{"compound": "hydroxylated α-quartz SiO₂(0001) (9.7 geminal silanols/nm²)", "system": "etch step (*O)2SiF2 + NH3(g) → (*O)SiF2(NH2) + *OH (NH3 breaking the Si-O back bond), 1.44 nm² cell", "method": "rev-vdW-DF2//r2SCAN+rVV10", "remark": "not checked against measurements", "adsorption energy before reaction (negative if bound) [eV]": -0.79, "reaction energy (from the separated reactants to the product) [eV]": 0.55, "reaction energy (from the separated reactants to the product, at the best site found) [eV]": 0.03}
{"compound": "otherwise hydrogen-covered silicon (111) surface", "system": "reaction SiH3Cl(g) → SiH3* + Cl* (dissociative adsorption) at two neighbouring top atoms (bare Si and bare Si), 1.15 nm² cell", "method": "rev-vdW-DF2//r2SCAN+rVV10", "remark": "not checked against measurements", "adsorption energy before reaction (negative if bound) [eV]": -0.30, "reaction energy (from the separated reactants to the product) [eV]": -2.65}
{"compound": "H-covered Si(001)-2×1", "system": "reaction SnH4(g) + H* → SnH3* + H2(g) (exchange with a surface group; the two bonds swap partners) at a surface Ge atom next to Ge, 2.36 nm² cell", "method": "ωB97M-V//r2SCAN+rVV10 with a CCSD(T) cluster correction", "remark": "not checked against measurements", "adsorption energy before reaction (negative if bound) [eV]": -0.31, "reaction energy (from the separated reactants to the separated products) [eV]": -0.68, "reaction energy (from the separated reactants to the adsorbed products, before desorption) [eV]": -0.76, "desorption energy of the gaseous product [eV]": 0.07}
{"compound": "bare InP(110) surface", "system": "reaction SiMe3(NMe2) → SiMe3* + NMe2* (dissociative adsorption), 1.47 nm² cell", "method": "rev-vdW-DF2//r2SCAN+rVV10", "remark": "not checked against measurements", "adsorption energy before reaction (negative if bound) [eV]": -0.97, "reaction energy (from the separated reactants to the product) [eV]": -0.41}
{"compound": "bare bixbyite In2O3(111)", "system": "reaction MoO2Cl2 → MoO2Cl* + Cl* (dissociative adsorption), 1.78 nm² cell", "method": "HSE06-D3(BJ)//r2SCAN+rVV10", "remark": "not checked against measurements", "adsorption energy before reaction (negative if bound) [eV]": -2.06, "reaction energy (from the separated reactants to the product) [eV]": -2.92, "reaction energy (from the separated reactants to the product, at the best site found) [eV]": -3.37}
{"compound": "fluorinated α-Al₂O₃ (0001) surface with an F coverage of 15.3 nm⁻²", "system": "ligand transfer F* + SiCl4 → Cl* + SiFCl3, which hands Cl to a top Al atom (originally bonded to 3 O and 3 F), 1.37 nm² cell", "method": "r2SCAN+rVV10", "remark": "not checked against measurements", "adsorption energy before reaction (negative if bound) [eV]": -0.32, "reaction energy (from the separated reactants to the separated products, in the surface's lowest form found) [eV]": 0.61}
{"compound": "hydroxyl-terminated monoclinic-phase ZrO₂(-111) carrying 4.5 bridging OH groups per nm²", "system": "etch step *Zr + *OH + HI(g) → *Zr-I + H2O(g) (HI turning OH into H2O), 1.33 nm² cell", "method": "rev-vdW-DF2//r2SCAN+rVV10", "remark": "not checked against measurements", "adsorption energy before reaction (negative if bound) [eV]": -0.41, "reaction energy (from the separated reactants to the separated products) [eV]": -0.65, "reaction energy (from the separated reactants to the adsorbed products, before desorption) [eV]": -1.43, "desorption energy of the gaseous product [eV]": 0.78}
{"compound": "AlF₃/α-AlF₃(01-12) with one AlF₃ unit added", "system": "ligand transfer F* + SiHCl(CH3)2 → H* + SiFCl(CH3)2, which hands H to the added Al atom (originally bonded to 5 F), 1.92 nm² cell", "method": "HSE06-D3(BJ)//r2SCAN+rVV10", "remark": "not checked against measurements", "adsorption energy before reaction (negative if bound) [eV]": -1.03, "reaction energy (from the separated reactants to the separated products) [eV]": 0.28, "reaction energy (from the separated reactants to the adsorbed products, before desorption) [eV]": -1.00, "desorption energy of the gaseous product [eV]": 1.28}
{"compound": "β-Si₃N₄(0001) bearing 6.0 NH₂ groups and 6.0 NH groups per nm²", "system": "reaction N-BCl2* + N2H4 → N-BCl(NHNH2)* + HCl (co-reactant's ligand exchange; following N-H* + BCl3 → N-BCl2* + HCl; the grafted B is bonded to one NH of the surface), 1.50 nm² cell", "method": "ωB97M-V//r2SCAN+rVV10", "remark": "not checked against measurements", "adsorption energy before reaction (negative if bound) [eV]": -1.12, "reaction energy (from the separated reactants to the separated products) [eV]": -0.32, "reaction energy (from the separated reactants to the adsorbed products, before desorption) [eV]": -0.57, "desorption energy of the gaseous product [eV]": 0.25}
{"compound": "hydrogen-terminated germanium (111) with one Ge-H bond per top-layer atom", "system": "etch step (*Ge)SiHF2 + HCl(g) → *GeH + SiHClF2(g) (HCl breaking the last Si-Ge back bond), 1.25 nm² cell", "method": "RPBE//r2SCAN+rVV10", "remark": "not checked against measurements", "adsorption energy before reaction (negative if bound) [eV]": 0.02, "reaction energy (from the separated reactants to the separated products) [eV]": -0.85, "reaction energy (from the separated reactants to the adsorbed products, before desorption) [eV]": -0.75, "desorption energy of the gaseous product [eV]": -0.10}
{"compound": "amorphous HfO₂ at zero adsorbate coverage", "system": "etch step *Hf + *OH + HF(g) → *Hf-F + H2O(g) (HF turning OH into H2O; once the site has reacted with 1 HF), 1.19 nm² cell", "method": "rev-vdW-DF2//r2SCAN+rVV10", "remark": "not checked against measurements; one patch of a glass that a learned potential made", "adsorption energy before reaction (negative if bound) [eV]": -0.44, "reaction energy (from the separated reactants to the separated products) [eV]": -0.08, "reaction energy (from the separated reactants to the adsorbed products, before desorption) [eV]": -0.51, "desorption energy of the gaseous product [eV]": 0.43}
{"compound": "clean Si(001)-2×1", "system": "reaction BH3(g) → BH2* + H* (dissociative adsorption; BH2 goes to the Sn atom and H to the Si atom) at the two atoms of one dimer (bare Si and bare Sn), 2.36 nm² cell", "method": "HSE06-D3(BJ)//r2SCAN+rVV10", "remark": "not checked against measurements", "adsorption energy before reaction (negative if bound) [eV]": -1.59, "reaction energy (from the separated reactants to the product) [eV]": -1.60}
{"compound": "H-precovered GaN(0001), reaction site excepted", "system": "reaction H2(g) + Cl* → H* + HCl(g) (exchange with a surface group; the molecule's H atom bonds to the surface group's Cl atom, and the rest of the molecule stays on the surface) at a surface Ga atom, H on three top atoms in four, a neighbouring Ga bears H, 1.05 nm² cell", "method": "HSE06-D3(BJ)//r2SCAN+rVV10", "remark": "not checked against measurements", "adsorption energy before reaction (negative if bound) [eV]": -0.30, "reaction energy (from the separated reactants to the separated products) [eV]": 1.16}
{"compound": "clean Si(001)-(2×1) with a single subsurface C dopant atom just under the site", "system": "reaction GeH4(g) → GeH3* + H* (dissociative adsorption) at the two atoms of one dimer (bare Si and bare Si), 2.36 nm² cell", "method": "r2SCAN+rVV10", "remark": "not checked against measurements", "adsorption energy before reaction (negative if bound) [eV]": -0.40, "reaction energy (from the separated reactants to the product) [eV]": -2.55}